First-principles data

HISS + transition-state theory with r2SCAN prefactors gives a substitutional fluorine impurity (F_O) in an amorphous oxide of In and Ga in the atomic ratio 1:5 (mean value over the sites) (remark: a learned potential made the glass; not checked against measurements; a lower hop is often missed; one hop doesn't show how mobile it is) a decimal logarithm of the per-second rate for F hopping to another site over the lowest barrier, charge +1, at 100 °C of -7.6, a decimal logarithm of the per-second rate for F hopping to another site over the lowest barrier, charge +1, at 250 °C of -1.7 and a decimal logarithm of the per-second rate for F hopping to another site over the lowest barrier, charge +1, at 400 °C of 1.5.
DD-PBE0 + transition-state theory with r2SCAN prefactors gives an O vacancy holding one H in amorphous In-Y oxide (In:Y = 5:1) (mean over sites) (remark: a learned potential made the glass; not checked against measurements; in r2SCAN it would probably ionise first at some sites) an order of magnitude (log10) of the per-second rate of the lowest-barrier H hop among the metals at 100 °C, charge state +1 of -4.6, an order of magnitude (log10) of the per-second rate of the lowest-barrier H hop among the metals at 250 °C, charge state +1 of 0.6 and an order of magnitude (log10) of the per-second rate of the lowest-barrier H hop among the metals at 400 °C, charge state +1 of 3.5.
HSE06 + transition-state theory with r2SCAN prefactors predicts that O at an interstitial site in amorphous Ga-Zn oxide (Ga:Zn = 1:2 at. ratio) (mean value over the sites) (remark: a learned potential made the glass; not checked against measurements; it may sooner change its charge at some sites; a lower hop is often missed) has a log10 k_hop for the excess oxide ion by its lowest-barrier hop, k in s⁻¹, q = -2, 100 °C of 1.9, a log10 k_hop for the excess oxide ion by its lowest-barrier hop, k in s⁻¹, q = -2, 250 °C of 5.1 and a log10 k_hop for the excess oxide ion by its lowest-barrier hop, k in s⁻¹, q = -2, 400 °C of 6.8.
HSE06 (relaxed in HSE06) + transition-state theory with r2SCAN prefactors gives interstitial Cl in amorphous In-Ga-Zn oxide (In:Ga:Zn = 4:2:3) (mean over sites) (remark: a learned potential made the glass; not checked against measurements; a lower hop is often missed; one hop doesn't show how mobile it is) a decimal logarithm of the per-second rate for Cl hopping to another site over the lowest barrier, charge -1, at 100 °C of -3.0, a decimal logarithm of the per-second rate for Cl hopping to another site over the lowest barrier, charge -1, at 250 °C of 1.5 and a decimal logarithm of the per-second rate for Cl hopping to another site over the lowest barrier, charge -1, at 400 °C of 4.0.